Q: What does r2SCAN+U and HSE06 give for Na2NiInF7 (Pnma)?
A: The static relative permittivity is 6.8.